Q: What does rev-vdW-DF2 give for the solid compound Ga(C2H7N)H3 (C2H7N denotes the species with SMILES CNC) (crystal of discrete molecules packed in C2/c, 4 f.u. in the primitive cell) (remark: this method missed its lab check on differences between like compounds; this functional's sublimation energies depend on the pseudopotentials)?
A: The E_sub (no ZPE or thermal corrections) is 73.9 kJ/mol, the Δ_subH at 298 K is 69.3 kJ/mol, the negative of the intermolecular lattice energy is 76.1 kJ/mol and the intramolecular energy change on going from the crystal conformation to the relaxed gas-phase conformation is -2.2 kJ/mol.

Q: What does PBE0-D4//rev-vdW-DF2 give for solid HfSn(OtBu)6 (crystal type: molecular, space group: P3, formula units per primitive cell: 3) (remark: the same calculation in rev-vdW-DF2 missed its lab check on differences between like compounds)?
A: The E_sub (no ZPE or thermal corrections) is 114.9 kJ/mol, the latent heat of sublimation at 298 K, estimated by subtracting 2RT from the static energy is 109.9 kJ/mol and the D4 vdW part of the vibrationless sublimation energy is 138.5 kJ/mol.

Task: estimate the r2SCAN+rVV10//rev-vdW-DF2 result for solid Ru(C9H12)(C10H8) (C9H12 has SMILES C1=CC2CC=CC(C1)C2, C10H8 has SMILES c1ccc2ccccc2c1) (crystal of discrete molecules packed in P-1, 2 f.u. in the primitive cell) (remark: the same calculation in rev-vdW-DF2 missed its lab check on differences between like compounds).
Answer: E_sub (no ZPE or thermal corrections) 128.5 kJ/mol and Δ_subH at 298 K 123.6 kJ/mol

Task: estimate the r2SCAN-D4//rev-vdW-DF2 result for solid In(C5H15N2Si)3 (C5H15N2Si has SMILES CN(C)[N-][Si](C)(C)C) (crystal of discrete molecules packed in P-1, 4 f.u. in the primitive cell) (remark: the same calculation in rev-vdW-DF2 missed its lab check on differences between like compounds).
Answer: E_sub (no ZPE or thermal corrections) 113.4 kJ/mol, latent heat of sublimation at 298 K, estimated by subtracting 2RT from the static energy 108.5 kJ/mol and D4 vdW part of the vibrationless sublimation energy 84.0 kJ/mol

Q: What does r2SCAN-D4//rev-vdW-DF2 give for the sublimation Ga2(C8H14BO)2(Me)4(s) → Ga2(C8H14BO)2(Me)4(g) (C8H14BO has SMILES [O-]B1C2CCCC1CCC2) (molecular crystal, space group Ibam, 2 formula units per primitive cell) (remark: the same calculation in rev-vdW-DF2 missed its lab check on differences between like compounds)?
A: The E_sub (no ZPE or thermal corrections) is 130.3 kJ/mol, the latent heat of sublimation at 298 K, estimated by subtracting 2RT from the static energy is 125.3 kJ/mol and the D4 vdW part of the vibrationless sublimation energy is 93.6 kJ/mol.

Q: What does r2SCAN+rVV10//rev-vdW-DF2 give for solid Mo(C6H9)(C5H5)(CO)2 (C6H9 has SMILES C1=CCCC[CH-]1) (molecular crystal, space group P21/c, 4 formula units per primitive cell, hypothetical packing copied from the Cr analogue) (remark: the same calculation in rev-vdW-DF2 missed its lab check on differences between like compounds)?
A: The E_sub (no ZPE or thermal corrections) is 113.3 kJ/mol and the latent heat of sublimation at 298 K, estimated by subtracting 2RT from the static energy is 108.4 kJ/mol.

Task: estimate the r2SCAN+rVV10//rev-vdW-DF2 result for solid Zr(C8H13O3)2(OiPr)2 (C8H13O3 has SMILES CC([O-])=CC(=O)OC(C)(C)C) (molecular solid with C2/c symmetry, 2-formula-unit primitive cell, idealized ordered version of a disordered crystal) (remark: the same calculation in rev-vdW-DF2 missed its lab check on differences between like compounds).
Answer: E_sub (no ZPE or thermal corrections) 143.3 kJ/mol and latent heat of sublimation at 298 K, estimated by subtracting 2RT from the static energy 138.4 kJ/mol

Q: What does PBE0-D4//rev-vdW-DF2 give for solid Ir(C5H6ClO2)3 (C5H6ClO2 has SMILES CC(=O)C(Cl)=C(C)[O-]) (hypothetical molecular crystal, C2/c, primitive cell containing 2 f.u., structure prototype: the Fe analog) (remark: the same calculation in rev-vdW-DF2 missed its lab check on differences between like compounds)?
A: The E_sub (no ZPE or thermal corrections) is 130.0 kJ/mol, the latent heat of sublimation at 298 K, estimated by subtracting 2RT from the static energy is 125.0 kJ/mol and the D4 vdW part of the vibrationless sublimation energy is 161.2 kJ/mol.

Task: estimate the rev-vdW-DF2 result for solid Cu(C10H11O2)2 (C10H11O2 has SMILES CC(C)c1cccc([O-])c(=O)c1) (crystal of discrete molecules packed in P21/c, 2 f.u. in the primitive cell) (remark: this method missed its lab check on differences between like compounds; this functional's sublimation energies depend on the pseudopotentials).
Answer: E_sub (no ZPE or thermal corrections) 174.0 kJ/mol, latent heat of sublimation at 298 K, estimated by subtracting 2RT from the static energy 169.0 kJ/mol, negative of the intermolecular lattice energy 178.1 kJ/mol and intramolecular energy change on going from the crystal conformation to the relaxed gas-phase conformation -4.2 kJ/mol

Task: estimate the PBE0-D4//rev-vdW-DF2 result for solid C6H18Ge2S (SMILES [CH3][Ge]([CH3])([CH3])[S][Ge]([CH3])([CH3])[CH3]) (hypothetical molecular crystal, C2/c, primitive cell containing 2 f.u., structure prototype: the Si analog) (remark: the same calculation in rev-vdW-DF2 missed its lab check on differences between like compounds).
Answer: E_sub (no ZPE or thermal corrections) 77.7 kJ/mol, Δ_subH at 298 K 72.9 kJ/mol and D4 vdW part of the vibrationless sublimation energy 83.2 kJ/mol

Task: estimate the rev-vdW-DF2 result for Fe(PH3)(CO)4 (solid) (molecular crystal, space group Cc, 2 formula units per primitive cell) (remark: this method missed its lab check on differences between like compounds; this functional's sublimation energies depend on the pseudopotentials).
Answer: E_sub (no ZPE or thermal corrections) 77.6 kJ/mol, Δ_subH at 298 K 71.4 kJ/mol, negative of the intermolecular lattice energy 79.9 kJ/mol and intramolecular energy change on going from the crystal conformation to the relaxed gas-phase conformation -2.3 kJ/mol

Task: estimate the r2SCAN-D4//rev-vdW-DF2 result for solid Si2H6O (SMILES [SiH3]O[SiH3]) (crystal type: molecular, space group: P212121, formula units per primitive cell: 4) (remark: the same calculation in rev-vdW-DF2 missed its lab check on differences between like compounds).
Answer: E_sub (no ZPE or thermal corrections) 42.2 kJ/mol, Δ_subH at 298 K 36.3 kJ/mol and D4 vdW part of the vibrationless sublimation energy 22.9 kJ/mol

Task: estimate the PBE0-D4//rev-vdW-DF2 result for the sublimation Cu2(iPr-amd)2(s) → Cu2(iPr-amd)2(g) (crystal of discrete molecules packed in C2/c, 4 f.u. in the primitive cell) (remark: the same calculation in rev-vdW-DF2 missed its lab check on differences between like compounds).
Answer: E_sub (no ZPE or thermal corrections) 126.3 kJ/mol, Δ_subH at 298 K 122.6 kJ/mol and D4 vdW part of the vibrationless sublimation energy 142.4 kJ/mol

Q: What does r2SCAN-D4//rev-vdW-DF2 give for solid W(C5H15N2Si)(NtBu)2Br (C5H15N2Si has SMILES CN(C)[N-][Si](C)(C)C) (molecular solid with P21/c symmetry, 4-formula-unit primitive cell, idealized ordered version of a disordered crystal) (remark: the same calculation in rev-vdW-DF2 missed its lab check on differences between like compounds)?
A: The E_sub (no ZPE or thermal corrections) is 104.2 kJ/mol, the latent heat of sublimation at 298 K, estimated by subtracting 2RT from the static energy is 99.3 kJ/mol and the D4 vdW part of the vibrationless sublimation energy is 70.6 kJ/mol.

Q: What does r2SCAN+rVV10//rev-vdW-DF2 give for solid Zn(C8H11N2)(Et) (C8H11N2 has SMILES CC(C)N=Cc1ccc[n-]1) (crystal of discrete molecules packed in P21/c, 4 f.u. in the primitive cell) (remark: the same calculation in rev-vdW-DF2 missed its lab check on differences between like compounds)?
A: The E_sub (no ZPE or thermal corrections) is 115.5 kJ/mol and the latent heat of sublimation at 298 K, estimated by subtracting 2RT from the static energy is 110.6 kJ/mol.

Task: estimate the PBE0-D4//rev-vdW-DF2 result for solid Ta(tBu-amd)2(NtBu)F (molecular crystal, space group P21/c, 4 formula units per primitive cell, an ordered model of a disordered crystal) (remark: the same calculation in rev-vdW-DF2 missed its lab check on differences between like compounds).
Answer: E_sub (no ZPE or thermal corrections) 116.4 kJ/mol, latent heat of sublimation at 298 K, estimated by subtracting 2RT from the static energy 111.4 kJ/mol and D4 vdW part of the vibrationless sublimation energy 128.9 kJ/mol

Q: What does r2SCAN+rVV10//rev-vdW-DF2 give for solid Ti(C4H9Se)2(C5H5)2 (C4H9Se has SMILES CC(C)(C)[Se-]) (molecular solid with C2/c symmetry, 2-formula-unit primitive cell, idealized ordered version of a disordered crystal) (remark: the same calculation in rev-vdW-DF2 missed its lab check on differences between like compounds)?
A: The E_sub (no ZPE or thermal corrections) is 129.6 kJ/mol and the Δ_subH at 298 K is 127.6 kJ/mol.

Q: What does r2SCAN-D4//rev-vdW-DF2 give for solid Ta(C5Me5)(C7H7) (C7H7 has SMILES C1=CC=C[CH-]C=C1) (molecular crystal, space group Pnma, 4 formula units per primitive cell, an ordered model of a disordered crystal) (remark: the same calculation in rev-vdW-DF2 missed its lab check on differences between like compounds)?
A: The E_sub (no ZPE or thermal corrections) is 100.5 kJ/mol, the latent heat of sublimation at 298 K, estimated by subtracting 2RT from the static energy is 95.6 kJ/mol and the D4 vdW part of the vibrationless sublimation energy is 64.5 kJ/mol.

Q: What does r2SCAN-D4//rev-vdW-DF2 give for solid Sn(OCH2tBu)2 (molecules joined by long bonds, space group P1, 2 formula units per primitive cell) (remark: the same calculation in rev-vdW-DF2 missed its lab check on differences between like compounds; the molecule's bonding changes as it leaves the crystal)?
A: The E_sub (no ZPE or thermal corrections) is 168.0 kJ/mol, the Δ_subH at 298 K is 164.1 kJ/mol and the D4 vdW part of the vibrationless sublimation energy is 58.2 kJ/mol.

Task: estimate the PBE0-D4//rev-vdW-DF2 result for solid Rh(C15H27Si)(C6H10) (C15H27Si has SMILES Cc1c(C)c([Si](C)(C)C(C)(C)C)[c-](C)c1C, C6H10 has SMILES C=C(C)C(=C)C) (molecular crystal, space group P-1, 2 formula units per primitive cell) (remark: the same calculation in rev-vdW-DF2 missed its lab check on differences between like compounds).
Answer: E_sub (no ZPE or thermal corrections) 107.2 kJ/mol, latent heat of sublimation at 298 K, estimated by subtracting 2RT from the static energy 102.2 kJ/mol and D4 vdW part of the vibrationless sublimation energy 126.6 kJ/mol

Q: What does PBE0-D4//rev-vdW-DF2 give for solid Zr(C12H17)(C7H7) (C12H17 has SMILES C=C[CH-]C1=CCC2CC1C2(C)C, C7H7 has SMILES C1=CC=C[CH-]C=C1) (molecular crystal, space group P212121, 4 formula units per primitive cell, an ordered model of a disordered crystal) (remark: the same calculation in rev-vdW-DF2 missed its lab check on differences between like compounds)?
A: The E_sub (no ZPE or thermal corrections) is 103.0 kJ/mol, the latent heat of sublimation at 298 K, estimated by subtracting 2RT from the static energy is 98.1 kJ/mol and the D4 vdW part of the vibrationless sublimation energy is 114.1 kJ/mol.

Q: What does PBE0-D4//rev-vdW-DF2 give for solid C9H27ClSi4 (SMILES C[Si](C)(C)[Si](Cl)([Si](C)(C)C)[Si](C)(C)C) (molecular crystal, space group Pa-3, 8 formula units per primitive cell) (remark: the same calculation in rev-vdW-DF2 missed its lab check on differences between like compounds)?
A: The E_sub (no ZPE or thermal corrections) is 86.1 kJ/mol, the latent heat of sublimation at 298 K, estimated by subtracting 2RT from the static energy is 81.2 kJ/mol and the D4 vdW part of the vibrationless sublimation energy is 98.2 kJ/mol.

Q: What does rev-vdW-DF2 give for solid Ti(C13H15)(C7H7) (C13H15 has SMILES CC(C)(C)[c-]1ccc2ccccc21, C7H7 has SMILES C1=CC=C[CH-]C=C1) (hypothetical molecular crystal, P21/c, primitive cell containing 4 f.u., structure prototype: the Zr analog) (remark: this method missed its lab check on differences between like compounds; this functional's sublimation energies depend on the pseudopotentials)?
A: The E_sub (no ZPE or thermal corrections) is 129.0 kJ/mol, the latent heat of sublimation at 298 K, estimated by subtracting 2RT from the static energy is 124.0 kJ/mol, the negative of the intermolecular lattice energy is 132.0 kJ/mol and the intramolecular energy change on going from the crystal conformation to the relaxed gas-phase conformation is -3.0 kJ/mol.

Q: What does rev-vdW-DF2 give for solid Zn(tmeda)(C3F5O2)(Et) (C3F5O2 has SMILES O=C([O-])C(F)(F)C(F)(F)F) (crystal of discrete molecules packed in P21/c, 4 f.u. in the primitive cell) (remark: this method missed its lab check on differences between like compounds; this functional's sublimation energies depend on the pseudopotentials)?
A: The E_sub (no ZPE or thermal corrections) is 127.5 kJ/mol, the latent heat of sublimation at 298 K, estimated by subtracting 2RT from the static energy is 122.6 kJ/mol, the negative of the intermolecular lattice energy is 139.1 kJ/mol and the intramolecular energy change on going from the crystal conformation to the relaxed gas-phase conformation is -11.6 kJ/mol.

Task: estimate the r2SCAN-D4//rev-vdW-DF2 result for solid Co2(C8H12O)(CO)6 (C8H12O has SMILES C#CC1(O)CCCCC1) (molecular crystal, space group P-1, 4 formula units per primitive cell) (remark: the same calculation in rev-vdW-DF2 missed its lab check on differences between like compounds).
Answer: E_sub (no ZPE or thermal corrections) 108.1 kJ/mol, latent heat of sublimation at 298 K, estimated by subtracting 2RT from the static energy 103.1 kJ/mol and D4 vdW part of the vibrationless sublimation energy 68.5 kJ/mol

Task: estimate the r2SCAN+rVV10//rev-vdW-DF2 result for the sublimation 1/2 Al2(C12H27O4Si)2(Me)4(s) → AlC14H33O4Si(g) (C12H27O4Si has SMILES CC(C)(C)O[Si]([O-])(OC(C)(C)C)OC(C)(C)C) (molecular crystal, space group Pnn2, 2 formula units per primitive cell) (remark: the same calculation in rev-vdW-DF2 missed its lab check on differences between like compounds).
Answer: E_sub (no ZPE or thermal corrections) 166.4 kJ/mol and latent heat of sublimation at 298 K, estimated by subtracting 2RT from the static energy 161.4 kJ/mol

Task: estimate the r2SCAN-D4//rev-vdW-DF2 result for solid Ti(C13H21)(Me)3 (C13H21 has SMILES CC(C)(C)c1cc[c-](C(C)(C)C)c1) (molecular crystal, space group P21/c, 4 formula units per primitive cell, hypothetical packing copied from the Hf analogue) (remark: the same calculation in rev-vdW-DF2 missed its lab check on differences between like compounds).
Answer: E_sub (no ZPE or thermal corrections) 84.0 kJ/mol, latent heat of sublimation at 298 K, estimated by subtracting 2RT from the static energy 79.1 kJ/mol and D4 vdW part of the vibrationless sublimation energy 60.2 kJ/mol

Q: What does r2SCAN+rVV10//rev-vdW-DF2 give for the sublimation HfCl4(s) → HfCl4(g) (chain structure, space group P2/c, 2 formula units per primitive cell) (remark: the same calculation in rev-vdW-DF2 missed its lab check on differences between like compounds)?
A: The E_sub (no ZPE or thermal corrections) is 108.9 kJ/mol and the Δ_subH at 298 K is 104.0 kJ/mol.

Task: estimate the PBE0-D4//rev-vdW-DF2 result for solid C6H16F4N2Si (SMILES C[N+]1(C)CC[N+](C)(C)[Si-2]1(F)(F)(F)F) (crystal type: molecular, space group: P21, formula units per primitive cell: 2) (remark: the same calculation in rev-vdW-DF2 missed its lab check on differences between like compounds).
Answer: E_sub (no ZPE or thermal corrections) 115.4 kJ/mol, Δ_subH at 298 K 108.8 kJ/mol and D4 vdW part of the vibrationless sublimation energy 74.3 kJ/mol

Task: estimate the r2SCAN+rVV10//rev-vdW-DF2 result for solid Zr(C13H21)(Me)3 (C13H21 has SMILES CC(C)(C)c1cc[c-](C(C)(C)C)c1) (hypothetical molecular crystal, P21/c, primitive cell containing 4 f.u., structure prototype: the Hf analog) (remark: the same calculation in rev-vdW-DF2 missed its lab check on differences between like compounds).
Answer: E_sub (no ZPE or thermal corrections) 102.2 kJ/mol and latent heat of sublimation at 298 K, estimated by subtracting 2RT from the static energy 97.3 kJ/mol

Q: What does PBE0-D4//rev-vdW-DF2 give for the solid compound Al(C4H10O)Cl3 (C4H10O denotes the species with SMILES CCOCC) (crystal of discrete molecules packed in P21/c, 4 f.u. in the primitive cell) (remark: the same calculation in rev-vdW-DF2 missed its lab check on differences between like compounds)?
A: The E_sub (no ZPE or thermal corrections) is 91.1 kJ/mol, the Δ_subH at 298 K is 86.9 kJ/mol and the D4 vdW part of the vibrationless sublimation energy is 70.0 kJ/mol.

Q: What does rev-vdW-DF2 give for solid C3H12BN (SMILES [BH3-][N+](C)(C)C) (R3m molecular crystal with 1 formula unit in the primitive unit cell) (remark: this method missed its lab check on differences between like compounds; this functional's sublimation energies depend on the pseudopotentials)?
A: The E_sub (no ZPE or thermal corrections) is 74.3 kJ/mol, the Δ_subH at 298 K is 68.6 kJ/mol, the negative of the intermolecular lattice energy is 75.3 kJ/mol and the intramolecular energy change on going from the crystal conformation to the relaxed gas-phase conformation is -1.0 kJ/mol.